RuKP (space group P2₁3, #198) / r2SCAN+rVV10 / theoretical density 4.39 g/cm3 / cohesive energy of the solid 3.85 eV atom⁻¹ / total density of states (TDOS) at E_F 0.577 per eV per atom
ZnSrGeH₂ (space group P3m1, #156) / r²SCAN / bulk modulus 51 GPa
Co₂PO₄F (space group I4₁/amd, #141), element: Co / r2SCAN+U+V / mean U_LR (r2SCAN) 7.03 eV / r2SCAN linear-response inter-site V averaged over the ligands 1.00 eV
TaGaO₄ (space group P-42c, #112) / r2SCAN+rVV10 / total magnetic moment per atom 0.0 Bohr magnetons per atom
Ni₆Ge₂C (space group P-62m, #189) / r²SCAN / cell volume per atom 11 Å3/atom
BeNa₂P₂O₇ (space group C2, #5) / HSE06 / calculated min. direct gap 6.87 eV / theoretical density 2.45 g/cm3 / formation energy with respect to competing phases 21 meV atom⁻¹
AlCo₂LiO₄ (space group P-42m, #111) / r2SCAN+U / theoretical density 4.10 g/cm3
Mn₃Na₂Cl₈ (space group R-3m, #166) / r2SCAN+U / theoretical density 2.61 g/cm3 / formation energy with respect to competing phases 1 meV atom⁻¹
Ta₂LaC₃ (space group P-3m1, #164) / the learned potential PET-MAD, at its own relaxed structure and not DFT's / volume after relaxation with a machine learning potential 13.24 Å3/atom / E_f (MLIP energies, MLIP-relaxed geometries) -0.430 eV atom⁻¹ / formation energy with respect to competing phases, with relaxations and energies from the same ML interatomic potential 133 meV atom⁻¹
NaCdF3 (space group Pnma) / r²SCAN / cell volume per atom 14 Å3/atom
PdCuBa₂O₄ (space group Amm2, #38) / r²SCAN / ΔH_f -1.8 eV atom⁻¹
ZnMnSc (space group P4₁22, #91) / r²SCAN / cell volume per atom 17 Å3/atom
ZnSc₅Sb₃ (space group P6₃/mcm, #193) / PBEsol (remark: the magnetic order is undecided) / largest local moment 0.17 μB / magnetization 0.04 T / unsigned degree of spin polarisation at E_F 3 % / energy advantage of parallel spin alignment over the best alternative arrangement 1 meV per magnetic atom
PbMnO3 (space group Pm-3m) / r²SCAN / largest local moment 2.38 μB / magnetization 0.00 T / energy advantage of parallel spin alignment over the best alternative arrangement -47 meV per magnetic atom
CrF₃ (space group P6₃22, #182) / r2SCAN+U / maximum altermagnetic spin splitting 0.13 eV / altermagnetic (AM) stabilisation energy ΔE = min(E_non-AM) − min(E_AM) 4.3 meV per magnetic atom
LuLiSiO₄ (space group I-4, #82) / r²SCAN / total magnetic moment per atom 0.0 Bohr magnetons per atom